First-principles data

formula, space group, functional, result
K2BaMnV2O8, P-3m1, r2SCAN+U, quadrupole coupling size (Ba) 94.0 MHz; highest NQR line (Ba) 47.0 MHz; field gradient Vzz (Mn) -2.16 ×10²¹ V/m²; field gradient's asymmetry (Mn) 0.00; quadrupole coupling size (Mn) 17.2 MHz; highest NQR line (Mn) 5.17 MHz
orthorhombic Ba-Pt-Bi compound BaPtBi, #74, r2SCAN+rVV10, quadrupole coupling size (Bi) 582 MHz; highest NQR line (Bi) 96.7 MHz
monoclinic Y₄ZnSe₂S, #10, r²SCAN, quadrupole coupling size (S) 2.14 MHz; highest NQR line (S) 1.22 MHz
monoclinic CuGaOS, #14, r²SCAN, quadrupole coupling size (Ga) 30.8 MHz; highest NQR line (Ga) 16.3 MHz; field gradient Vzz (O) -8.76 ×10²¹ V/m²; field gradient's asymmetry (O) 0.25; quadrupole coupling size (O) 5.42 MHz; highest NQR line (O) 1.61 MHz